Simulation summary

We ran ωB97X-D3(BJ) on the gas-phase Ni(CH2CHCH2)2···AlCl3 adduct formed prior to ligand exchange to Ni(CH2CHCH2)Cl and Al(CH2CHCH2)Cl2 (S = 0) and found that its entropy at 298 K and 1 bar relative to the separated reactants is -166.0 J/(mol K), its Ni-Al distance (additional bond between the two reactants) is 2.56 Å, its Ni-Al Mayer bond order (additional bond between the two reactants) is 0.24 and its total Hirshfeld charge on the first reactant's atoms is 0.30 e.
When the reactant-complex minimum on the gas-phase potential energy surface for MoCl5 + HOSiH2OSiH2OH → Mo(OSiH2OSiH2OH)Cl4 + HCl (doublet; second reactant: a molecular model of a pair of neighbouring silanols; surface modeled: silica) is calculated with ωB97X-D3(BJ), the entropy at 298 K and 1 bar relative to the separated reactants is -186.9 J/(mol K), the total Hirshfeld charge on the first reactant's atoms is -0.14 e and the net spin population on the first reactant's atoms is 1.00.
We ran ωB97X-D3(BJ) on the reactant complex of the gas-phase oxidative addition Ru(CH3)Cp(CO) + HI → RuH(CH3)CpI(CO) (S = 0) and found that its entropy at 298 K and 1 bar relative to the separated reactants is -149.3 J/(mol K) and its total Hirshfeld charge on the first reactant's atoms is -0.18 e.
When the reactant complex of the gas-phase reaction Hf(CH3O)3Cp + SiH(NH2)3 → HfH(CH3O)2Cp + Si(NH2)3(OCH3) (singlet; second reactant: a molecular model of a hydride on nitride; surface modeled: silicon nitride) is calculated with ωB97X-D3(BJ), the entropy at 298 K and 1 bar relative to the separated reactants is -214.0 J/(mol K), the Hf-N distance (additional bond between the two reactants) is 2.42 Å, the Hf-N Mayer bond order (additional bond between the two reactants) is 0.35 and the total Hirshfeld charge on the first reactant's atoms is -0.13 e.